DFT results

r2SCAN+rVV10 run on rhombohedral Bi₂Te₂S(0001) on top of monoclinic TaON(100) finished: work of separation W_sep = 0.289 J/m2, shortest film–substrate distance = 3.04 angstrom, interfacial dipole = -0.322 eV
r2SCAN+rVV10 run on cubic SrO(100) on top of tetragonal ZrO₂(001), lattice match 2 finished: work of separation W_sep = 0.850 J/m2, shortest film–substrate distance = 1.97 angstrom, interfacial dipole = -1.80 eV
r2SCAN+rVV10 run on monoclinic BiVO₄(111̄) on top of hexagonal AgAlO₂(112̄0), lattice match 2 finished: work of separation W_sep = 1.08 J/m2, shortest film–substrate distance = 1.83 angstrom, interfacial dipole = -0.205 eV
r2SCAN+rVV10 run on cubic NaH(100) on top of monoclinic BiVO₄(010) finished: work of separation W_sep = 0.611 J/m2, shortest film–substrate distance = 1.93 angstrom, interfacial dipole = -1.57 eV
r2SCAN+rVV10 run on tetragonal BaO₂(001) on top of cubic CeO₂(110) finished: work of separation W_sep = 1.17 J/m2, shortest film–substrate distance = 2.34 angstrom, interfacial dipole = 0.255 eV
r2SCAN+rVV10 run on cubic AgBr(100) on top of hexagonal WSe₂(0001) finished: work of separation W_sep = 0.386 J/m2, shortest film–substrate distance = 3.34 angstrom, interfacial dipole = 0.129 eV
r2SCAN+rVV10 run on cubic Au(111) on top of monoclinic Nb₂O₅(100) (remark: this method failed a lab check: work of separation) finished: work of separation W_sep = 0.608 J/m2
r2SCAN+rVV10 run on orthorhombic TaB(111) on top of rhombohedral Sb₂Te₂Se(0001) (remark: this method failed a lab check: work of separation) finished: work of separation W_sep = 1.34 J/m2